Simulation summary

With r2SCAN+SOC, we obtain for Zr_Sn in NiAs-type SnIr (6.25% Zr substitution) an electronic DOS in a window of about ±0.4 eV centered on the Fermi energy of 0.473 states/eV per atom.
With HISS, we obtain for tetragonal Co4CaAs2 (#136) an electronic DOS in a window of about ±0.4 eV centered on the Fermi energy of 0.308 states/eV per atom and a degree of spin polarisation around E_F of -29.84 %.